{"compound": "PtNiSi", "space_group": "F-43m, #216", "method": "GGA-PBEsol", "remark": "doubtful: the cell is unstable against strain in DFT", "elastic modulus C11 [GPa]": 204.0, "elastic modulus C12 [GPa]": 190.8, "elastic modulus C44 [GPa]": -25.93}
{"compound": "rock-salt TiN", "space_group": "Fm-3m", "method": "GGA-PBE", "remark": "doubtful", "elastic modulus C11 [GPa]": 577.1, "Hill-averaged Poisson ratio": 0.227, "longitudinal acoustic velocity (polycrystalline average) [km/s]": 9.891, "experiment": "C11 631 GPa (cubic), Poisson's ratio 0.25, longitudinal speed of sound 9.4 km/s (Brillouin scattering)"}
{"compound": "Pt3Sn7", "space_group": "Im-3m, #229", "method": "PET-OMAD-S (machine-learned potential)", "elastic modulus C11 [GPa]": 88.77, "elastic modulus C12 [GPa]": 91.88, "elastic modulus C44 [GPa]": 7.69}
{"compound": "Pd2AgCu", "space_group": "Fm-3m, #225", "method": "EAM (force field)", "elastic modulus C11 [GPa]": 128.4, "elastic modulus C12 [GPa]": 149.7, "elastic modulus C44 [GPa]": 65.97}
{"compound": "Ca4SeTe3", "space_group": "P-4m2, #115", "method": "MACE-MPA-0 (machine-learned potential)", "elastic modulus C11 [GPa]": 20.42, "elastic modulus C12 [GPa]": 62.23, "elastic modulus C13 [GPa]": 16.81, "elastic modulus C33 [GPa]": 8.44, "elastic modulus C44 [GPa]": -0.74}
{"compound": "TaNiGa2", "space_group": "I4/mmm", "method": "PET-OMat-S (machine-learned potential)", "remark": "doubtful: it relaxed to a cell whose proportions differ from the given one's by over 8%", "elastic modulus C11 [GPa]": 141.4, "elastic modulus C12 [GPa]": 170.8, "elastic modulus C13 [GPa]": 118.8, "elastic modulus C33 [GPa]": 147.6, "elastic modulus C44 [GPa]": 9.88}
{"compound": "ZnSnO2", "space_group": "P4mm", "method": "PBE+D3(BJ)", "remark": "doubtful: the cell is unstable against strain in DFT", "elastic modulus C11 [GPa]": 90.73, "elastic modulus C12 [GPa]": 83.93, "elastic modulus C13 [GPa]": 9.59, "elastic modulus C33 [GPa]": 20.30, "elastic modulus C44 [GPa]": -5.14}
{"compound": "β-Ti", "method": "GGA-PBE", "remark": "doubtful: the cell is unstable against strain in DFT", "elastic modulus C11 [GPa]": 92.72, "elastic modulus C12 [GPa]": 113.7, "elastic modulus C44 [GPa]": 41.21}
{"compound": "LaLuO3", "space_group": "P3m1, #156", "method": "SevenNet-0+D3(BJ) (machine-learned potential)", "elastic modulus C11 [GPa]": 190.5, "elastic modulus C12 [GPa]": 160.3, "elastic modulus C13 [GPa]": 86.59, "elastic modulus C33 [GPa]": 154.4, "elastic modulus C44 [GPa]": 62.08}
{"compound": "MnZnF4", "space_group": "I41/a", "method": "PET-OMat-S (machine-learned potential)", "remark": "not the ground state", "elastic modulus C11 [GPa]": 131.3, "elastic modulus C12 [GPa]": 79.26, "elastic modulus C13 [GPa]": 43.95, "elastic modulus C33 [GPa]": 90.71, "elastic modulus C44 [GPa]": 7.69}
{"compound": "PbBrI", "space_group": "F-43m, #216", "system": "external pressure of 4 GPa", "method": "PET-OMAD-S (machine-learned potential)", "elastic modulus C11 [GPa]": 80.07, "elastic modulus C12 [GPa]": 35.71, "elastic modulus C44 [GPa]": 0.00}
{"compound": "AgZn5AlSn", "space_group": "R3m", "method": "PET-OMat-S (machine-learned potential)", "elastic modulus C11 [GPa]": 75.39, "elastic modulus C12 [GPa]": 63.29, "elastic modulus C13 [GPa]": 41.71, "elastic modulus C33 [GPa]": 80.19, "elastic modulus C44 [GPa]": 0.85}